DFT results

r2SCAN run on AlGaHfMoO8 in No. 8, -2.4% (010) biaxial strain finished: lattice constant a = 12.17 Å, lattice constant b = 3.864 Å, lattice constant c = 6.337 Å, density = 5.832 g/cm³, mean distance to the nearest neighbour = 1.832 Å, shortest distance from Mo to its first shell of neighbours = 1.757 Å
PW91 run on K3SbTe4 in R3c, -2.4% uniaxial strain along [11-20], other dimensions held finished: computed band gap = 0.3 eV
rev-vdW-DF2 run on Mn3Ni3AsP2 in No. 174, +2.4% (0001) biaxial strain finished: computed band gap = 0.0 eV
LDA run on CoNiGe2 in No. 4 finished: density of states within about 0.2 eV of the Fermi level = 0.502 states/eV per atom
PBEsol run on CoCu3Al3 in Imm2, +0.75% biaxial strain in the (100) plane finished: density of states within about 0.2 eV of the Fermi level = 0.389 states/eV per atom, energy relative to the unstrained cell = 0.565 meV/atom
HSE06@PBE run on SnS2, freestanding sheet, both in-plane lattice constants changed by +0.75% finished: computed band gap = 2.4 eV
LAK run on AgCu2Ge in Pm, -4.5% uniaxial strain along [010] finished: computed band gap = 0.0 eV
r2SCAN run on InAgO in No. 123 finished: elastic constant C44 = 6.50 GPa